{"formula": "NiAl", "sg": "R-3m, No. 166", "case": "uniaxially strained by -1.6% along [1-100]", "xc": "MACE-MPA-0 (machine-learned potential)", "total energy per atom referenced to zero strain [meV per atom]": 1.217, "tension-positive uniaxial stress [GPa]": -1.856}
{"formula": "Ta2CoNiSi2", "sg": "R3m, No. 160", "case": "strained +3.38% in shear between [11-20] and [1-100]", "xc": "PET-OMat-S (machine-learned potential)", "total energy per atom referenced to zero strain [meV per atom]": 5.064, "shear stress σs [GPa]": 3.168}
{"formula": "Ru2HgSi", "sg": "P4/mmm", "case": "-1.2% uniaxial strain along [110]", "xc": "PET-MAD-S 1.6 (machine-learned potential)", "total energy per atom referenced to zero strain [meV per atom]": 1.093, "tension-positive uniaxial stress [GPa]": -2.119}
{"formula": "W3MoO12", "sg": "Pmm2, No. 25", "case": "-2.4% biaxial strain parallel to (001), zero out-of-plane strain", "xc": "WC", "total energy per atom referenced to zero strain [meV per atom]": 27.25, "average in-plane stress (tensile positive) [GPa]": -13.58}
{"formula": "Ba2LaNbO6", "sg": "C2/m, No. 12", "case": "under biaxial strain of -0.75% in the (010) plane", "xc": "PET-OMat-S (machine-learned potential)", "total energy per atom referenced to zero strain [meV per atom]": 1.248, "average in-plane stress (tensile positive) [GPa]": -1.630}
{"formula": "In2SeS", "sg": "P-3m1, No. 164", "case": "-4.5% biaxial strain parallel to (0001), zero out-of-plane strain", "xc": "PBE+D3(BJ)", "total energy per atom referenced to zero strain [meV per atom]": 35.55, "average in-plane stress (tensile positive) [GPa]": -4.949}
{"formula": "MoW2N3", "sg": "P-62c, No. 190", "case": "under biaxial strain of +1% in the (11-20) plane", "xc": "PET-MAD-S 1.6 (machine-learned potential)", "total energy per atom referenced to zero strain [meV per atom]": 3.530, "average in-plane stress (tensile positive) [GPa]": 5.735}
{"formula": "Ga2AlPSb2", "sg": "P3m1", "case": "+2.25% biaxial strain in the (0001) plane", "xc": "PET-MAD-S 1.6 (machine-learned potential)", "total energy per atom referenced to zero strain [meV per atom]": 9.554, "average in-plane stress (tensile positive) [GPa]": 2.502}